Crystal, Symmetry, Case, Theory, Result
Ba4Pd4Li3CdZn4, R3m, -, PET-OMat-S (machine-learned potential), E_form -0.41 eV atom⁻¹
MgCd₂Cl₆, C2/m, keeping the MgZn₂Cl₆ lattice, rVV10, electron band mass 0.37 m_e
ordered In₀.₅Al₀.₅S₀.₂₅Te₀.₇₅, P3m1, (0001)-plane biaxial strain: -1%, r2SCAN+D3(BJ), electron band mass 0.21 m_e
AuSbAs, P2₁3, at 2 GPa, N12, V/N 21.7 Å3/atom